First-principles data

crystal  symmetry  system  method  lattice thermal conductivity (a) [W/(m K)]  lattice thermal conductivity (b) [W/(m K)]  lattice thermal conductivity (c) [W/(m K)]
Ca2CuO2F2  I4/mmm  at 300 K  r2SCAN  9.0  9.0  5.0